Computed values

EAM (force field) gives WPt4 (I4/m) (+2.4% equibiaxial strain in (110), other strain components zero) an energy relative to the unstrained structure of 23.16 meV atom⁻¹ and a mean biaxial stress (tension positive) of 9.021 GPa. MACE-MPA-0 (machine-learned potential) gives Nb4WCr3N4 (Amm2) (uniaxial strain ∥ [100]: -0.5%) an energy relative to the unstrained structure of 0.278 meV atom⁻¹ and a σ_uniaxial (tensile > 0) of -1.544 GPa. DFT-PBEsol predicts that Cs3RbSn4Bi4 (Cm) (-4.5% uniaxial strain along [001]) has an energy relative to the unstrained structure of 6.888 meV atom⁻¹ and a σ_uniaxial (tensile > 0) of -1.129 GPa. rVV10 predicts that C5FeO5 (C2/c) ((100) in-plane biaxial strain of +1.2%) has an energy relative to the unstrained structure of 0.270 meV atom⁻¹ and a mean biaxial stress (tension positive) of 0.223 GPa. SevenNet-0 (machine-learned potential) predicts that scheelite-type CaMoO4 (I4_1/a) ((001) in-plane biaxial strain of -2%) has an energy relative to the unstrained structure of 4.843 meV atom⁻¹ and a mean biaxial stress (tension positive) of -2.969 GPa. DFT (r2SCAN) predicts that ordered In0.875Al0.125Sb (Amm2) (uniaxial strain ∥ [010]: -3%) has an energy relative to the unstrained structure of 6.501 meV atom⁻¹ and a σ_uniaxial (tensile > 0) of -2.044 GPa. DFT (r2SCAN) predicts that ordered Sn0.6Ge0.1Si0.3 (R3m) (+3% equibiaxial strain in (0001), other strain components zero) has an energy relative to the unstrained structure of 19.17 meV atom⁻¹ and a mean biaxial stress (tension positive) of 3.394 GPa. PET-OMat-S (machine-learned potential) predicts that AlBN2 (P3m1) ((0001) in-plane biaxial strain of -0.75%) has an energy relative to the unstrained structure of 1.566 meV atom⁻¹ and a mean biaxial stress (tension positive) of -4.069 GPa. SevenNet-0 (machine-learned potential) gives NaNCO (R3m) ((0001) in-plane biaxial strain of +2.4%) an energy relative to the unstrained structure of 2.108 meV atom⁻¹ and a mean biaxial stress (tension positive) of 0.885 GPa. PET-OMat-S (machine-learned potential) gives CaTiPb2O6 (P4mm) (+1.5% biaxial strain in the (001) plane) (remark: doubtful: it relaxed to a cell whose proportions differ from the given one's by over 8%) an energy relative to the unstrained structure of 2.704 meV atom⁻¹ and a mean biaxial stress (tension positive) of 1.790 GPa. PET-OMat-S (machine-learned potential) predicts that Cs2Lu2Bi2S (I4/mmm) (uniaxially strained by +2.4% along [100], zero transverse strain) has an energy relative to the unstrained structure of 5.169 meV atom⁻¹ and a σ_uniaxial (tensile > 0) of 1.724 GPa. DFT (r2SCAN) predicts that cubic ScN (+1% equibiaxial strain in (001), other strain components zero) has an energy relative to the unstrained structure of 3.313 meV atom⁻¹ and a mean biaxial stress (tension positive) of 4.961 GPa.